Q: What does rev-vdW-DF2 give for the band of the symmetric C-H stretch of CH2 bonded to C and N (the higher in wavenumber of 2 such; one mode per cell) at the reacting site before the step (O)2Hf(NEtMe)2* + H2O → (O)2Hf(NEtMe)(OH)* + HNEtMe (earlier: Hf(NEtMe)4 binds at O-H and loses NEtMe as HNEtMe, then the grafted group loses NEtMe as HNEtMe to another O-H) on a-SiO<sub>2</sub> surface at a coverage of 4.1 OH/nm² (1.5 nm² cell) (remark: one small patch, and a learned potential made the glass)?
A: The ⟨d⟩ of the stretching bonds is 1.108 Å.